Q: What does LDA give for CaH₂CdO₂Cl₂ (P3m1) (remark: doubtful: it includes the strain energy of another functional's geometry)?
A: The energy of formation is -1.86 eV per atom.

Task: estimate the LDA (VWN) result for manganese diantimonide (I4/mcm).
Answer: net moment 1.01 μB per atom